| Formula | Space group | System | Method | Remark | Result |
|---|---|---|---|---|---|
| Ti3CN2 | C2/m | (100) surface, 13.5 Å thick film | DFT (r2SCAN) | - | mean distance to the nearest neighbour 2.064 Å; distance between the film's outermost nuclei 12.10 Å; shortest distance between two atoms 1.987 Å |
| AgSbBr4 | P2/m | 2D form, 2 monolayers | DFT (LDA) | - | ionization energy 6.24 eV |
| WSi2 (tungsten disilicide) | Immm | Zn_Si center, (100)-oriented, in-plane biaxial strain of -0.5%, 1 of 18 sites doped | DFT (PBE) | doubtful | density of states within about 0.4 eV of the Fermi level 0.212 states/eV per atom |
| Al2GaN3 | P2 | C_N center (next to 2 Al and 2 Ga), on 1 of 12 sublattice sites | DFT (r2SCAN) | - | substitution energy 4.38 eV |
| In3SrNaP4 | P-43m | - | DFT (PBE) | - | lattice constant a 6.345 Å |
| PdTiSi2 | P21/m | - | PET-OMat-S (machine-learned potential) | - | volume 15.2 Å³/atom |
| vacancy-ordered double perovskite rubidium hexabromostannate | - | (111) surface, 6.1 Å thick film | DFT (PBEsol) | - | electron affinity 4.68 eV |
| Ta2Si | I4/mcm | neutral Ta-on-Si antisite, 24-atom cell | DFT (PBE) | - | mean outward shift of the defect site's first shell of neighbours 0.053 Å; largest shift of a host atom 0.063 Å |